Calculated properties

PET-MAD run on monoclinic Pt19Ag6Au5B4 [Pm], (001) facet finished: E_ads(CO2, molecular) (MLIP energies and geometries) = -0.27 eV
PET-MAD corrected by r2SCAN+U, by classical dynamics run on Sr2ZnO3 [Immm], element: O, temperature: 1200, vacancies: 2 (remark: from simulated cells that differ widely) finished: base-10 logarithm of the oxygen tracer diffusivity D* (or its upper bound) at 1200 K and 2% vacancies on the O sublattice, by MD using a DFT-corrected machine-learning potential = -6.93 cm²/s, log O-ion conductivity (or upper bound) at 1200 K with 2% O vacancies = -1.58 log₁₀ of S/cm, activation energy of oxygen self-diffusion with 2% vacancies on the oxygen sublattice from molecular dynamics with a DFT-corrected interatomic potential = 1.45 eV
DFT-r2SCAN run on triclinic Fe3Al2Si3 [P-1], point defect V_Fe^×, Fe-rich regime finished: formation energy E_f = 1.78 eV
DFT-r2SCAN run on tetragonal Hf2RuPb2 [I4/mmm], (001) facet finished: electron work function = 4.59 eV
r2SCAN+rVV10 run on orthorhombic MgGa2Sb2Te [Imm2] finished: heat of formation = -0.39 eV per atom
DFT-r2SCAN run on orthorhombic CoGe2 [Cmce] finished: K0 = 145 GPa
r2SCANh run on Ba7Al2Se9 [P312] finished: computed electronic band gap = 2.34 eV
DFT-r2SCAN run on orthorhombic Sc2B3C [Imm2], (112) facet finished: surface energy γ = 1.87 J/m^2
DFT-r2SCAN run on hexagonal KScTe2 [P63/mmc] finished: mass density = 4.30 g cm⁻³, signed distance to the hull of all other phases (positive above) = 6 meV per atom, cohesion energy = 3.83 eV per atom
DFT-r2SCAN run on triclinic Bi4Nb10WTcO36 [P-1] finished: mass density = 6.53 g cm⁻³, signed distance to the hull of all other phases (positive above) = 21 meV per atom, cohesion energy = 6.14 eV per atom
DFT-r2SCAN run on orthorhombic Cs2Cu2ThS4 [Pnnm], (010) facet finished: surface energy γ = 0.28 J/m^2
r2SCAN+rVV10 run on rhombohedral Nb6Sb3Te11 [R3m] finished: average volume per atom = 24.1 Å³ per atom